Q: What does r2SCAN+U give for CeAl$_2$PuO$_6$ (C2, monoclinic)?
A: The m$_h$ at 3° to the (100) plane normal is 2.1 m_e, the hole effective mass along the b axis is 6.9 m_e and the valence-band hole effective mass at an angle of 3° to c is 7.2 m_e.

Task: estimate the r²SCAN result for Fe$_4$InSb$_{12}$ (Im$\bar{3}$, cubic) (remark: metallic, and in good metals electrons carry most of the heat).
Answer: bulk-to-shear modulus ratio 1.40, compressional wave velocity 4.34 km/s, v$_t$ 2.63 km/s, mean sound velocity v$_m$ 2.90 km/s, Debye characteristic temperature 303 K and theoretical minimum κ$_L$ 0.65 W/m-K

Q: What does r²SCAN give for NiPt2Sn4 (R-3m)?
A: The width of the hyperbolic region is 0.00 eV and the average interband ε₂ between 800 and 2500 nm is 27.

Q: What does r2SCAN+rVV10 give for beta-silver(I) iodide?
A: The V$_{zz}$(Ag) is -0.055 ×10²¹ V/m², the η$_Q$(Ag) is 0.00, the V$_{zz}$(I) is 0.67 ×10²¹ V/m², the η$_Q$(I) is 0.00, the I NQCC (absolute value) is 11.2 MHz and the maximum iodine nuclear quadrupole resonance (NQR) frequency is 3.37 MHz.

Q: What does r2SCAN+rVV10 give for LaMgBi$_2$ (P4/nmm, tetragonal)?
A: The interband contribution to ε$_2$ at 3 eV is 18 and the interband contribution to ε$_2$ at 5 eV is 7.5.

Q: What does r²SCAN give for Y$_2$Ag$_2$Zn$_3$ (C2/m, monoclinic)?
A: The n(Y 4d) per atom summed over filled states is 2.5, the normalized first moment of the occupied Y 4d projected density of states about E$_F$ is -1.94 eV, the n(Ag 4d) per atom summed over filled states is 9.8, the normalized first moment of the occupied Ag 4d projected density of states about E$_F$ is -5.34 eV, the n(Zn 3d) per atom summed over filled states is 10 and the normalized first moment of the occupied Zn 3d projected density of states about E$_F$ is -7.42 eV.

Task: estimate the r²SCAN result for La2CF (R3m).
Answer: average La Bader charge 1.45 e, average C Bader charge -1.99 e and average F Bader charge -0.91 e

Task: estimate the r²SCAN result for La$_4$YMg$_2$ (R$\bar{3}$m, rhombohedral).
Answer: nearest-neighbour La–La distance 3.30 Å, shortest La–Mg bond length 3.40 Å and shortest Y–Mg bond length 3.44 Å

Q: What does r²SCAN give for BaCu$_3$GaS$_4$ (P3$_2$21, trigonal)?
A: The energy above the convex hull is 8 meV/atom, the cohesive energy E$_c$ is 4.09 eV per atom and the crystal density is 4.88 g/cm³.

Task: estimate the r2SCAN+rVV10 result for C$_{11}$H$_{12}$N$_2$O (P2$_1$, monoclinic).
Answer: bulk-to-shear modulus ratio 2.50, compressional wave velocity 3.79 km/s, v$_t$ 1.93 km/s, mean sound velocity v$_m$ 2.17 km/s, Debye characteristic temperature 313 K and theoretical minimum κ$_L$ 1.0 W/m-K

Q: What does r2SCAN+rVV10 give for C$_{16}$H$_{14}$N$_4$O$_4$ (P2$_1$/c, monoclinic)?
A: The shortest C–H bond length is 1.08 Å, the shortest H–O bond length is 1.09 Å, the shortest C–N bond length is 1.15 Å, the shortest C–O bond length is 1.22 Å and the nearest-neighbour C–C distance is 1.38 Å.

Q: What does r²SCAN give for Zr$_4$PdAu (P4/mmm, tetragonal)?
A: The bulk elastic modulus is 128 GPa.

Q: What does r²SCAN give for Ni$_{12}$Al$_3$Si (P4/mmm, tetragonal)?
A: The bulk elastic modulus is 211 GPa.

Task: estimate the r²SCAN result for YMg4Pt5 (P4/mmm).
Answer: interband contribution to ε$_2$ at 0.5 eV 63, interband contribution to ε$_2$ at 0.75 eV 42, interband contribution to ε$_2$ at 1 eV 29, interband contribution to ε$_2$ at 1.25 eV 25, interband contribution to ε$_2$ at 1.5 eV 20 and interband contribution to ε$_2$ at 2 eV 13

Task: estimate the r2SCAN+rVV10 result for Cs$_2$Au$_2$PaTe$_4$ (C2/m, monoclinic).
Answer: unsigned on-site spin magnetic moment (Pa, w/ SOC) 0.95 μ_B

Q: What does r²SCAN give for Cu$_6$AuGe (P$\bar{6}$m2, hexagonal)?
A: The width of the hyperbolic region is 0.00 eV and the average interband ε₂ between 800 and 2500 nm is 65.

Q: What does r²SCAN give for Ta$_2$NiRh (I4/mmm, tetragonal)?
A: The product of resistivity and electron mean free path along the least favourable axis is 7.97 ×10⁻¹⁶ Ω m².

Q: What does r²SCAN give for LaMg$_2$Pt (Cmcm, orthorhombic)?
A: The R at λ = 450 nm is 55 %, the R at λ = 550 nm is 59 %, the R at λ = 633 nm is 60 % and the R at λ = 650 nm is 59 %.

Task: estimate the r²SCAN result for K$_3$ScNp$_2$O$_9$ (P$\bar{3}$m1, trigonal).
Answer: formation energy per atom -2.96 eV per atom

Task: estimate the r²SCAN result for Mg$_3$Ag$_2$Al$_7$ (R$\bar{3}$m, rhombohedral).
Answer: R at λ = 450 nm 80 %, R at λ = 550 nm 79 %, R at λ = 633 nm 77 % and R at λ = 650 nm 77 %

Q: What does r2SCAN+rVV10 give for Cs$_2$LiCu$_2$Br$_6$ (C2/m, monoclinic)?
A: The magnetic moment on the copper atom is 0.29 μ_B.

Task: estimate the r2SCAN+rVV10 result for Cs$_2$LiBiBr$_6$ (Fm$\bar{3}$m, cubic).
Answer: conduction-band effective mass 0.53 m_e

Q: What does r2SCAN shifted to the HSE06 gap give for Rb$_3$HTe$_2$O$_8$ (C2/m, monoclinic)?
A: The refractive index at 589 nm nearly normal to the ab plane is 1.64, the RI at 589 nm (along b) is 1.69 and the real part of the refractive index at 589 nm with the electric field 4° off the a axis is 1.72.

Q: What does r²SCAN give for Ta3Cr3N (Fd-3m)?
A: The mean Bader basin volume V$_{Bader}$ of Ta is 14.9 Å³, the mean Bader basin volume V$_{Bader}$ of Cr is 12.8 Å³ and the mean Bader basin volume V$_{Bader}$ of N is 9.8 Å³.